reaction CoCp(CO)2(g) + 2 SiH3CH3(g) → CoSi2(s) + C2H4(g) + 5/2 C2H2(g) + 2 CO(g) + 4 H2(g) by optB88-vdW//rev-vdW-DF2 (remark: this method missed its lab check, putting depositions too far uphill) => ΔE_elec of reaction 7.14 eV, Gibbs free energy change at 200 °C for gaseous reactants and products each at 1 bar 2.40 eV, Gibbs free energy change at 300 °C for gaseous reactants and products each at 1 bar 1.54 eV, Gibbs free energy change at 400 °C for gaseous reactants and products each at 1 bar 0.68 eV
tricobalt carbide [Pnma, orthorhombic] by r²SCAN+rVV10//rev-vdW-DF2 (remark: not checked against measurements) => formation enthalpy at 298 K including harmonic vibrational contributions 0.176 eV per atom
a-InGaZnO4 (low density, 5.53 g/cc), Zn atom (bonded to 4 O at 1.95 to 1.99 Å), quenched structure 8, no defects by HSE06 on r²SCAN geometries (remark: such values missed their lab check; a learned potential made the glass) => C_Q(⁶⁷Zn) -14.8 MHz
O vacancy near the interface of SiO2 on the ±c polar faces of 4H-SiC, 1.7 Å into amorphous SiO2 from interface 2 (C face, (000-1), of 4H-SiC), site bonded to 2 Si by HSE06 hybrid DFT (remark: one site in one model) => total spin magnetic moment (q = -2) 0.00 Bohr magnetons, shortest Si–Si internuclear distance across the vacancy with defect charge q = -2 3.74 angstrom